First-principles data

[r²SCAN on r²SCAN+rVV10 geometries] 2H-stacked WSe2 (P63/mmc) in which rhenium substitutes for 4.17% of the tungsten atoms (impurity density 6.7×10²⁰ cm⁻³), bulk layered crystal, periodic array of neutral dopants, at the undoped r2SCAN+rVV10 lattice, site symmetry mm2, no spin-orbit coupling (remark: not checked against measurements; another form is close in energy, and other methods may prefer it): share of the conduction band edge on Re = 7.9 %, spin splitting of the conduction band edge (minority minus majority) = -0.076 eV
[LAK on r²SCAN+rVV10 geometries] 2H-MoTe2 (P63/mmc) with Re on 4.17% of the Mo sites (5.4×10²⁰ cm⁻³), bulk layered crystal, periodic array of neutral dopants, at the undoped r2SCAN+rVV10 lattice, site symmetry mm2, no spin-orbit coupling (remark: not checked against measurements; another form is close in energy, and other methods may prefer it): share of the conduction band edge on Re = 3.5 %, spin splitting of the conduction band edge (minority minus majority) = 0.019 eV